When a neutral As-on-Co antisite (As_Co) in CoHfYAs2 [P63mc] (30-atom host supercell, chemical potentials taken from the elemental phases) is calculated with r2SCAN, the E_form is 2.25 eV.